{"compound": "amorphous InGaZnO4 of low density (5.53 g/cm³)", "system": "Ga atom (bonded to 4 O; 3.53 Å from the defect) at an O vacancy (charge 0; the missing O was bonded to 2 In and 1 Ga; nearest metals Ga at 1.8 Å, In at 1.8 Å, In at 2.7 Å, Ga at 2.9 Å and Zn at 3.3 Å)", "method": "LAK on r²SCAN geometries", "remark": "such values missed their lab check; a learned potential made the glass", "quadrupole coupling C_Q of ⁷¹Ga [MHz]": 22.1}
{"compound": "Ga2O3 in the amorphous state", "system": "Ga atom (neighbours O at 1.85, 1.91 and 1.94 Å; H at 1.58 Å; nearest metal Ga at 2.69 Å; 1.58 Å from the defect) at interstitial H (charge -1; as H on metal; nearest metals Ga at 1.6 Å, Ga at 2.1 Å, Ga at 2.8 Å, Ga at 2.8 Å and Ga at 3.5 Å)", "method": "r²SCAN", "remark": "such values missed their lab check; a learned potential made the glass; usually not the lowest form at this charge", "quadrupole coupling C_Q of ⁷¹Ga [MHz]": -21.6, "field-gradient asymmetry η": 0.31}
{"compound": "amorphous In-Ga-Zn oxide (In:Ga:Zn = 2:1:2)", "system": "Ga atom (bonded to 5 O at 1.84 to 2.09 Å), defect-free, quenched sample 4", "method": "LAK on r²SCAN geometries", "remark": "such values missed their lab check; a learned potential made the glass", "quadrupole coupling C_Q of ⁷¹Ga [MHz]": -20.4}
{"compound": "amorphous In-Ga-Zn oxide (In:Ga:Zn = 2:2:1)", "system": "Ga atom (bonded to 4 O; 3.59 Å from the defect) at interstitial H (charge -1; as a hydroxyl; nearest metals Zn at 2.4 Å, Ga at 2.5 Å, In at 2.5 Å, In at 3.0 Å and Ga at 3.2 Å)", "method": "LAK on r²SCAN geometries", "remark": "such values missed their lab check; a learned potential made the glass; it may ionize in a larger cell; metals trap two of the electrons, and in HSE06 such forms are almost never as stable as charge +1", "quadrupole coupling C_Q of ⁷¹Ga [MHz]": 10.8}
{"compound": "amorphous oxide of Ga and Zn in the atomic ratio 2:1", "system": "Ga atom (bonded to 4 O; 3.37 Å from the defect) at an O vacancy holding one H (charge +1; as H on metal; the missing O was bonded to 2 Ga and 1 Zn; nearest metals Ga at 1.8 Å, Zn at 2.2 Å, Ga at 2.8 Å, Ga at 3.1 Å and Ga at 3.3 Å)", "method": "r²SCAN", "remark": "such values missed their lab check; a learned potential made the glass", "quadrupole coupling C_Q of ⁷¹Ga [MHz]": -13.1, "field-gradient asymmetry η": 0.69}
{"compound": "amorphous In-Ga oxide (In:Ga = 1:2)", "system": "Ga atom (bonded to 4 O; 3.67 Å from the defect) at an O vacancy holding one H (charge -1; as H on metal; the missing O was bonded to 4 In; nearest metals In at 2.0 Å, In at 2.1 Å, In at 2.2 Å, In at 2.8 Å and Ga at 3.3 Å)", "method": "r²SCAN", "remark": "such values missed their lab check; a learned potential made the glass; metals trap two of the electrons, and in HSE06 such forms are almost never as stable as charge +1", "quadrupole coupling C_Q of ⁷¹Ga [MHz]": 21.0, "field-gradient asymmetry η": 0.19}
{"compound": "amorphous In-Ga-Zn oxide (In:Ga:Zn = 1:2:1)", "system": "Ga atom (neighbours O at 1.84, 1.84 and 1.86 Å; H at 1.66 Å; nearest metal In at 3.01 Å; 1.66 Å from the defect) at an O vacancy holding one H (charge +1; as H on metal; the missing O was bonded to 1 In, 1 Ga and 1 Zn; nearest metals Ga at 1.8 Å, In at 2.1 Å, Zn at 2.5 Å, Ga at 2.8 Å and Zn at 3.4 Å)", "method": "LAK on r²SCAN geometries", "remark": "such values missed their lab check; a learned potential made the glass", "quadrupole coupling C_Q of ⁷¹Ga [MHz]": 13.2, "field-gradient asymmetry η": 0.59}
{"compound": "amorphous In-Ga-Zn-O (In:Ga:Zn = 2:1:1)", "system": "Ga atom (bonded to 4 O at 1.81 to 1.89 Å), quenched structure 4, no defects", "method": "r²SCAN", "remark": "such values missed their lab check; a learned potential made the glass", "quadrupole coupling C_Q of ⁷¹Ga [MHz]": 13.4, "field-gradient asymmetry η": 0.41}
{"compound": "amorphous In-Ga-Zn-O (In:Ga:Zn = 1:3:6)", "system": "Ga atom (bonded to 4 O; 2.78 Å from the defect) at an O vacancy (charge +2; the missing O was bonded to 1 Ga and 2 Zn; nearest metals Zn at 1.9 Å, Ga at 2.4 Å, Zn at 2.5 Å, Ga at 2.8 Å and Zn at 3.6 Å)", "method": "r²SCAN", "remark": "such values missed their lab check; a learned potential made the glass", "quadrupole coupling C_Q of ⁷¹Ga [MHz]": 10.7, "field-gradient asymmetry η": 0.23}
{"compound": "amorphous In-Ga-Zn oxide (In:Ga:Zn = 1:4:1)", "system": "Ga atom (bonded to 4 O; 3.66 Å from the defect) at interstitial H (charge -1; as H on metal; nearest metals Ga at 1.6 Å, Ga at 2.5 Å, In at 2.7 Å, Ga at 2.9 Å and Ga at 3.4 Å)", "method": "r²SCAN", "remark": "such values missed their lab check; a learned potential made the glass; usually not the lowest form at this charge", "quadrupole coupling C_Q of ⁷¹Ga [MHz]": -7.9, "field-gradient asymmetry η": 0.37}
{"compound": "amorphous oxide of In and Ga in the atomic ratio 1:1", "system": "Ga atom (bonded to 4 O; 2.74 Å from the defect) at an O vacancy holding two H (charge +2; as one H on metal and a hydroxyl; the missing O was bonded to 1 In and 2 Ga; nearest metals Ga at 1.6 Å, In at 2.1 Å, Ga at 2.7 Å, Ga at 3.0 Å and In at 3.2 Å)", "method": "LAK on r²SCAN geometries", "remark": "such values missed their lab check; a learned potential made the glass", "quadrupole coupling C_Q of ⁷¹Ga [MHz]": -24.9}